PbSbAsO6 (P312)
functional: PW91
remark: doubtful: it includes the strain energy of another functional's geometry
energy of mixing from PbAs2O6 and PbSb2O6 in the P-31m structure: 13.71 meV/atom